First-principles data

## polar Pca2₁ ZrO2 with cation-site fractions of 6.25% Ca and 12.5% Ta, zero stress, single Zr26Ta4Ca2O64 SQS, single domain, axis 1 ∥ long axis, axis 3 ∥ P (fluorite reference)
r2SCAN+rVV10 results
remark: not checked against measurements
elastic constant C11: 339 GPa
elastic constant C22: 375 GPa
elastic constant C33: 372 GPa
elastic constant C23: 128 GPa
elastic constant C13: 110 GPa
elastic constant C12: 133 GPa

## wurtzite Zn0.67Mg0.33O containing 16.7 at.% strontium relative to total cations, zero pressure, one Zn24Mg16Sr8O48 SQS, single-domain state
r2SCAN+rVV10 results
remark: not checked against measurements
elastic constant C11: 154 GPa
elastic constant C12: 99 GPa
elastic constant C13: 92 GPa
elastic constant C33: 160 GPa
elastic constant C44: 33 GPa

## polar Pca2₁ ZrO2 with cation-site fractions of 6.25% Ge and 6.25% Ce, zero stress, single Zr28Ge2Ce2O64 SQS, single domain, axis 1 ∥ long axis, axis 3 ∥ P (fluorite reference)
DFT (LDA) results
remark: not checked against measurements
elastic constant C11: 329 GPa
elastic constant C22: 371 GPa
elastic constant C33: 372 GPa
elastic constant C23: 134 GPa
elastic constant C13: 131 GPa
elastic constant C12: 142 GPa

## polar orthorhombic (Pca21) ZrO2 with Sc on 12.5% of the cation sites and compensating vacancies on 3.12% of the O sites, (001) film, -2% biaxial strain, Zr28Sc4O62 SQS cell, single domain, axis 1 = long axis, axis 3 ∥ P (fluorite reference)
DFT (r2SCAN) results
remark: not checked against measurements; the polar phase is strongly distorted
elastic constant C11: 340 GPa
elastic constant C22: 415 GPa
elastic constant C33: 418 GPa
elastic constant C23: 159 GPa
elastic constant C13: 91 GPa
elastic constant C12: 185 GPa

## polar Pca2₁ HfO2 with cation-site fractions of 3.12% Ca and 6.25% Ta, zero stress, single Hf29Ta2CaO64 SQS, single domain, axis 1 ∥ long axis, axis 3 ∥ P (fluorite reference)
hybrid DFT (HSE06) results
remark: not checked against measurements
elastic constant C11: 364 GPa
elastic constant C22: 412 GPa
elastic constant C33: 404 GPa
elastic constant C23: 131 GPa
elastic constant C13: 103 GPa
elastic constant C12: 139 GPa

## polar Pca2₁ Hf0.5Zr0.5O2 with cation-site fractions of 9.38% La and 9.38% V, zero stress, single Hf13Zr13La3V3O64 SQS, single domain, axis 1 ∥ long axis, axis 3 ∥ P (fluorite reference)
DFT (LDA) results
remark: not checked against measurements
elastic constant C11: 218 GPa
elastic constant C22: 308 GPa
elastic constant C33: 345 GPa
elastic constant C23: 119 GPa
elastic constant C13: 86 GPa
elastic constant C12: 80 GPa

## wurtzite ZnO containing 25 at.% cadmium relative to total cations, (0001)-oriented film at -3% biaxial strain, single Zn36Cd12O48 special quasirandom structure, monodomain
DFT (r2SCAN) results
remark: not checked against measurements
elastic constant C11: 185 GPa
elastic constant C12: 126 GPa
elastic constant C13: 120 GPa
elastic constant C33: 243 GPa
elastic constant C44: 25 GPa

## polar Pca2₁ ZrO2 with cation-site fractions of 6.25% Zn and 6.25% W, zero stress, single Zr28Zn2W2O64 SQS, single domain, axis 1 ∥ long axis, axis 3 ∥ P (fluorite reference)
DFT (LDA) results
remark: not checked against measurements
elastic constant C11: 364 GPa
elastic constant C22: 369 GPa
elastic constant C33: 359 GPa
elastic constant C23: 129 GPa
elastic constant C13: 117 GPa
elastic constant C12: 150 GPa

## polar orthorhombic (Pca21) Hf0.5Zr0.5O2 with Sr on 3.12% of the cation sites and W on 3.12% of the cation sites, stress-free, one quasi-random Hf15Zr15SrWO64 cell, single domain, axis 1 the long one and 3 along the polarization as counted from fluorite
hybrid DFT (HSE06) results
remark: not checked against measurements
elastic constant C11: 286 GPa
elastic constant C22: 387 GPa
elastic constant C33: 376 GPa
elastic constant C23: 123 GPa
elastic constant C13: 77 GPa
elastic constant C12: 110 GPa

## wurtzite-type AlN with calcium substituted on 25% and tin on 25% of the cation sites, zero pressure, one Al24Ca12Sn12N48 SQS, single-domain state
DFT (PBEsol) results
remark: not checked against measurements; the gap is narrow, which makes responses unsure
elastic constant C11: 221 GPa
elastic constant C12: 106 GPa
elastic constant C13: 96 GPa
elastic constant C33: 204 GPa
elastic constant C44: 63 GPa

## Hf0.5Zr0.5O2 (polar orthorhombic, No. 29) doped with Al on 3.12% of cation sites and H on 1.56% of anion sites, zero stress, single Zr16Hf15AlO63H SQS, single domain, axis 1 ∥ long axis, axis 3 ∥ P (fluorite reference)
hybrid DFT (HSE06) results
remark: not checked against measurements
elastic constant C11: 350 GPa
elastic constant C22: 403 GPa
elastic constant C33: 394 GPa
elastic constant C23: 129 GPa
elastic constant C13: 100 GPa
elastic constant C12: 133 GPa

## polar orthorhombic (Pca21) Hf0.5Zr0.5O2 with Eu on 12.5% of the cation sites and compensating vacancies on 3.12% of the O sites, zero stress, single Hf14Zr14Eu4O62 SQS, single domain, axis 1 ∥ long axis, axis 3 ∥ P (fluorite reference)
r2SCAN+rVV10 results
remark: not checked against measurements
elastic constant C11: 328 GPa
elastic constant C22: 372 GPa
elastic constant C33: 375 GPa
elastic constant C23: 132 GPa
elastic constant C13: 117 GPa
elastic constant C12: 145 GPa

## polar orthorhombic (Pca21) Hf0.5Zr0.5O2 with La on 6.25% of the cation sites and W on 3.12% of the cation sites, stress-free, one quasi-random Zr15Hf14La2WO64 cell, single domain, axis 1 the long one and 3 along the polarization as counted from fluorite
DFT (r2SCAN) results
remark: not checked against measurements
elastic constant C11: 274 GPa
elastic constant C22: 367 GPa
elastic constant C33: 362 GPa
elastic constant C23: 120 GPa
elastic constant C13: 81 GPa
elastic constant C12: 106 GPa

## Al-substituted wurtzite ZnO (cation-site fraction 4.17%) with compensating cation vacancies (cation-site fraction 2.08%), zero pressure, one Zn45Al2O48 SQS, single-domain state
hybrid DFT (HSE06) results
remark: not checked against measurements
elastic constant C11: 204 GPa
elastic constant C12: 113 GPa
elastic constant C13: 97 GPa
elastic constant C33: 208 GPa
elastic constant C44: 42 GPa

## wurtzite-type GaN with beryllium substituted on 25% and zirconium on 25% of the cation sites, zero pressure, one Ga24Be12Zr12N48 SQS, single-domain state
DFT (r2SCAN) results
remark: not checked against measurements
elastic constant C11: 251 GPa
elastic constant C12: 125 GPa
elastic constant C13: 112 GPa
elastic constant C33: 255 GPa
elastic constant C44: 85 GPa

## Pca2₁ Hf0.25Zr0.75O2 with 6.25% Si on the cation sites, zero stress, single Zr23Hf7Si2O64 SQS, single domain, axis 1 ∥ long axis, axis 3 ∥ P (fluorite reference)
hybrid DFT (HSE06) results
remark: not checked against measurements; the polar phase is strongly distorted; a more distorted form of the stress-free polar phase is lower
elastic constant C11: 233 GPa
elastic constant C22: 386 GPa
elastic constant C33: 365 GPa
elastic constant C23: 134 GPa
elastic constant C13: 51 GPa
elastic constant C12: 107 GPa

## Pca2₁ Hf0.5Zr0.5O2 with 12.5% Ti on the cation sites, (111) film, +2% biaxial strain, Hf14Zr14Ti4O64 SQS cell, single domain, axis 1 = long axis, axis 3 ∥ P (fluorite reference)
DFT (r2SCAN) results
remark: not checked against measurements
elastic constant C11: 152 GPa
elastic constant C22: 343 GPa
elastic constant C33: 332 GPa
elastic constant C23: 93 GPa
elastic constant C13: 7 GPa
elastic constant C12: 49 GPa

## wurtzite ZnO with Mn on 4.17% of the cation sites, stress-free, one quasi-random Zn46Mn2O48 cell, single domain
DFT (r2SCAN) results
remark: not checked against measurements; the gap is narrow, which makes responses unsure
elastic constant C11: 207 GPa
elastic constant C12: 128 GPa
elastic constant C13: 113 GPa
elastic constant C33: 218 GPa
elastic constant C44: 37 GPa

## Pca2₁ Hf0.75Zr0.25O2 with 3.12% Si on the cation sites, zero stress, single Hf23Zr8SiO64 SQS, single domain, axis 1 ∥ long axis, axis 3 ∥ P (fluorite reference)
DFT (PBEsol) results
remark: not checked against measurements
elastic constant C11: 336 GPa
elastic constant C22: 378 GPa
elastic constant C33: 378 GPa
elastic constant C23: 131 GPa
elastic constant C13: 104 GPa
elastic constant C12: 129 GPa

## wurtzite ZnO containing 8.33 at.% cadmium relative to total cations, (0001)-oriented film at -2% biaxial strain, single Zn44Cd4O48 special quasirandom structure, monodomain
DFT (LDA) results
remark: not checked against measurements
elastic constant C11: 212 GPa
elastic constant C12: 142 GPa
elastic constant C13: 133 GPa
elastic constant C33: 268 GPa
elastic constant C44: 31 GPa

## wurtzite-type GaN with lithium substituted on 8.33% and zirconium on 16.7% of the cation sites, zero pressure, one Ga36Zr8Li4N48 SQS, single-domain state
DFT (PBEsol) results
remark: not checked against measurements
elastic constant C11: 264 GPa
elastic constant C12: 119 GPa
elastic constant C13: 100 GPa
elastic constant C33: 231 GPa
elastic constant C44: 70 GPa

## ZrO2 in the polar orthorhombic Pca2_1 structure with Mg replacing 3.12% of the cations and O vacancies on 1.56% (compensating) and 3.12% (uncompensated) of the O sites, zero stress, single Zr31MgO61 SQS, single domain, axis 1 ∥ long axis, axis 3 ∥ P (fluorite reference)
hybrid DFT (HSE06) results
remark: not checked against measurements
elastic constant C11: 309 GPa
elastic constant C22: 379 GPa
elastic constant C33: 376 GPa
elastic constant C23: 122 GPa
elastic constant C13: 91 GPa
elastic constant C12: 118 GPa

## polar orthorhombic (Pca21) HfO2 with Sc on 6.25% of the cation sites and Mo on 3.12% of the cation sites, stress-free, one quasi-random Hf29Sc2MoO64 cell, single domain, axis 1 the long one and 3 along the polarization as counted from fluorite
DFT (PBEsol) results
remark: not checked against measurements
elastic constant C11: 362 GPa
elastic constant C22: 384 GPa
elastic constant C33: 378 GPa
elastic constant C23: 125 GPa
elastic constant C13: 107 GPa
elastic constant C12: 139 GPa

## wurtzite-type AlN with indium substituted on 8.33% and gadolinium on 8.33% of the cation sites, zero pressure, one Al40In4Gd4N48 SQS, single-domain state
r2SCAN+rVV10 results
remark: not checked against measurements
elastic constant C11: 337 GPa
elastic constant C12: 137 GPa
elastic constant C13: 111 GPa
elastic constant C33: 329 GPa
elastic constant C44: 96 GPa